When a (001)-oriented surface of rock-salt zirconium(IV) carbide (d_slab = 4.7 Å) is calculated with optB88-vdW (remark: doubtful: it includes the strain energy of another functional's geometry), the surface formation energy is 1.92 J m-2. Experimentally, ZrC (Fm-3m) has a mean surface energy of 0.9 J/m².